First-principles data

An O atom (bonded to 3 In; 3.88 Å from the defect) at an O vacancy holding one H (charge +1; as H on metal; the missing O was bonded to 4 In; nearest metals In at 2.1 Å, In at 2.1 Å, In at 2.4 Å, In at 2.5 Å and Ga at 3.4 Å) in In-Ga-O in the amorphous phase (In:Ga at. ratio 2:1) was studied in r²SCAN (remark: such values missed their lab check; a learned potential made the glass), where its oxygen-17 quadrupolar coupling C_Q equals 4.38 MHz and its asymmetry ηQ of the quadrupole coupling tensor equals 0.48. An O atom (bonded to 1 In and 2 Ga; 3.93 Å from the defect) at interstitial H (charge -1; as a hydroxyl; nearest metals Ga at 2.4 Å, Ga at 2.5 Å, In at 2.6 Å, Ga at 3.0 Å and Ga at 3.1 Å) in In-Ga-O in the amorphous phase (In:Ga at. ratio 1:5) was studied in HSE06 on r²SCAN geometries (remark: such values missed their lab check; a learned potential made the glass; metals trap two of the electrons, and in HSE06 such forms are almost never as stable as charge +1), where its oxygen-17 quadrupolar coupling C_Q equals 4.70 MHz. An O atom (bonded to 2 Ga and 1 Zn at 1.81 to 2.01 Å) in In-Ga-Zn oxide (amorphous, 1:3:2 metal atomic ratio) (sample 6, generated by quenching, no defect introduced) was studied in r²SCAN with semicore states (remark: such values missed their lab check; a learned potential made the glass), where its oxygen-17 quadrupolar coupling C_Q equals 6.21 MHz. An O atom (bonded to 2 In, 1 Ga and 1 Zn; to 2 In and 1 Ga without the defect; 3.69 Å from the defect) at an O vacancy holding one H (charge +1; as H on metal; the missing O was bonded to 2 Ga and 1 Zn; nearest metals Ga at 1.7 Å, Zn at 2.2 Å, Ga at 2.9 Å, Ga at 3.0 Å and Zn at 3.3 Å) in In-Ga-Zn oxide (amorphous, 1:2:1 metal atomic ratio) was studied in r²SCAN (remark: such values missed their lab check; a learned potential made the glass; includes a lasting rearrangement of the glass), where its oxygen-17 quadrupolar coupling C_Q equals 2.66 MHz and its asymmetry ηQ of the quadrupole coupling tensor equals 0.76. Within LAK on r²SCAN geometries, an O atom (bonded to 1 In and 2 Ga; 3.02 Å from the defect) at an O vacancy (charge 0; the missing O was bonded to 3 In and 1 Zn; nearest metals In at 1.8 Å, In at 2.1 Å, Zn at 2.4 Å, In at 2.4 Å and Ga at 2.9 Å) in In-Ga-Zn oxide (amorphous, 3:1:1 metal atomic ratio) (remark: such values missed their lab check; a learned potential made the glass) is found to have an oxygen-17 quadrupolar coupling C_Q of 4.55 MHz. Within r²SCAN, an O atom (bonded to 2 Ga and 1 Zn; 3.19 Å from the defect) at an O vacancy holding one H (charge -1; as H on metal; the missing O was bonded to 3 Ga and 1 Zn; nearest metals Ga at 1.5 Å, Ga at 1.8 Å, Zn at 2.2 Å, Ga at 2.4 Å and Zn at 3.4 Å) in In-Ga-Zn oxide (amorphous, 1:4:1 metal atomic ratio) (remark: such values missed their lab check; a learned potential made the glass; it may ionize in a larger cell; metals trap two of the electrons, and in HSE06 such forms are almost never as stable as charge +1) is found to have an oxygen-17 quadrupolar coupling C_Q of 4.07 MHz and an asymmetry ηQ of the quadrupole coupling tensor of 0.56. Within r²SCAN, an O atom (bonded to 2 In and 2 Ga; to 1 In and 2 Ga without the defect; 3.57 Å from the defect) at an O vacancy with one H 3.6 Å away (charge -1; as H on metal; the missing O was bonded to 1 In and 2 Ga; the metals nearest to the vacant site are In at 1.5 Å, Ga at 1.7 Å, In at 2.5 Å, Ga at 3.0 Å and Ga at 3.3 Å) in In-Ga-O in the amorphous phase (In:Ga at. ratio 1:2) (remark: such values missed their lab check; a learned potential made the glass; metals trap two of the electrons, and in HSE06 such forms are almost never as stable as charge +1) is found to have an oxygen-17 quadrupolar coupling C_Q of 2.36 MHz and an asymmetry ηQ of the quadrupole coupling tensor of 0.49. Within HSE06 on r²SCAN geometries, an O atom (bonded to 1 In, 1 Ga and 1 Zn; 3.37 Å from the defect) at interstitial H (charge -1; as a hydroxyl; nearest metals Zn at 2.5 Å, Zn at 2.6 Å, In at 2.8 Å, Ga at 2.9 Å and Zn at 3.1 Å) in low-density amorphous InGaZnO4 (5.24 g/cm³) (remark: such values missed their lab check; a learned potential made the glass; the structure isn't a minimum in HSE06; metals trap two of the electrons, and in HSE06 such forms are almost never as stable as charge +1) is found to have an oxygen-17 quadrupolar coupling C_Q of -5.47 MHz. An O atom (neighbours Ga at 1.81 Å (which has 4 O), Ga at 1.85 Å (3 O), In at 2.24 Å (6 O); 3.26 Å from the defect) at an O vacancy (charge 0; the missing O was bonded to 1 In and 2 Ga; nearest metals Ga at 1.7 Å, Ga at 1.8 Å, In at 2.6 Å, In at 3.2 Å and Zn at 3.5 Å) in In-Ga-Zn oxide (amorphous, 2:3:1 metal atomic ratio) was studied in LAK on r²SCAN geometries (remark: such values missed their lab check; a learned potential made the glass), where its oxygen-17 quadrupolar coupling C_Q equals 5.31 MHz and its asymmetry ηQ of the quadrupole coupling tensor equals 0.45. An O atom (bonded to 2 Ga; to 2 Ga and 1 Zn without the defect; 3.59 Å from the defect) at an O vacancy (charge 0; the missing O was bonded to 2 Ga and 1 Zn; nearest metals Ga at 1.4 Å, Ga at 1.6 Å, Zn at 2.3 Å, Ga at 2.8 Å and Ga at 3.2 Å) in Ga-Zn-O in the amorphous phase (Ga:Zn at. ratio 5:1) was studied in HSE06 on r²SCAN geometries (remark: such values missed their lab check; a learned potential made the glass), where its oxygen-17 quadrupolar coupling C_Q equals -4.86 MHz. Within HSE06 on r²SCAN geometries, an O atom (bonded to 1 Ga and 2 Zn; 3.79 Å from the defect) at an O vacancy holding two H (charge 0; as two H on metals; the missing O was bonded to 3 Ga; nearest metals Ga at 1.8 Å, Ga at 2.1 Å, Ga at 2.2 Å, Zn at 3.4 Å and Ga at 3.5 Å) in amorphous Ga-Zn oxide (Ga:Zn = 2:1) (remark: such values missed their lab check; a learned potential made the glass) is found to have an oxygen-17 quadrupolar coupling C_Q of 5.89 MHz. An O atom (bonded to 1 Ga and 2 Zn; 2.88 Å from the defect) at an O vacancy (charge 0; the missing O was bonded to 1 Ga and 3 Zn; nearest metals Ga at 1.6 Å, Zn at 1.7 Å, Zn at 1.9 Å, Zn at 2.4 Å and Zn at 3.4 Å) in amorphous In-Ga-Zn oxide (In:Ga:Zn = 2:1:3) was studied in r²SCAN (remark: such values missed their lab check; a learned potential made the glass), where its oxygen-17 quadrupolar coupling C_Q equals 4.62 MHz and its asymmetry ηQ of the quadrupole coupling tensor equals 0.55. An O atom (bonded to 3 In; 3.43 Å from the defect) at an O vacancy holding one H (charge +1; as H on metal; the missing O was bonded to 3 In; nearest metals In at 2.1 Å, In at 2.3 Å, In at 2.4 Å, Zn at 3.1 Å and In at 3.8 Å) in In-Zn-O in the amorphous phase (In:Zn at. ratio 5:1) was studied in LAK on r²SCAN geometries (remark: such values missed their lab check; a learned potential made the glass), where its oxygen-17 quadrupolar coupling C_Q equals 3.98 MHz. Within LAK on r²SCAN geometries, an O atom (bonded to 3 Ga; to 4 Ga without the defect; 3.39 Å from the defect) at an O vacancy (charge 0; the missing O was bonded to 2 Ga; nearest metals Ga at 1.4 Å, Ga at 1.6 Å, Ga at 2.7 Å, Ga at 3.6 Å and Ga at 3.6 Å) in a-Ga2O3 (remark: such values missed their lab check; a learned potential made the glass) is found to have an oxygen-17 quadrupolar coupling C_Q of 4.45 MHz. Within r²SCAN, an O atom (bonded to 1 In and 2 Ga; 3.20 Å from the defect) at an O vacancy (charge +2; the missing O was bonded to 3 Ga; nearest metals Ga at 2.2 Å, Ga at 2.2 Å, Ga at 2.8 Å, Ga at 2.9 Å and Ga at 3.5 Å) in In-Ga-O in the amorphous phase (In:Ga at. ratio 1:1) (remark: such values missed their lab check; a learned potential made the glass) is found to have an oxygen-17 quadrupolar coupling C_Q of 3.65 MHz and an asymmetry ηQ of the quadrupole coupling tensor of 0.75. An O atom (bonded to 1 In and 2 Ga at 1.80 to 2.20 Å) in In-Ga-Zn oxide (amorphous, 2:1:1 metal atomic ratio) (sample 8, generated by quenching, no defect introduced) was studied in LAK on r²SCAN geometries (remark: such values missed their lab check; a learned potential made the glass; the sign means little, as η is near 1), where its oxygen-17 quadrupolar coupling C_Q equals 4.49 MHz.